| compound | symmetry | functional | theoretical band gap [eV] |
|---|---|---|---|
| LiCa₉ | #166 | r²SCAN | 0.0 |
| PdSiO₂F₂ | #63 | HSE06 | 3.1 |